Compound	Space group	Method	Atomic volume [Å3/atom]
ordered CuIn₀.₅Al₀.₅Te₂	No. 82	r2SCAN+rVV10	28.4
Na₄TlF₅ (sodium thallium fluoride)	No. 166	r2SCAN+rVV10	13.5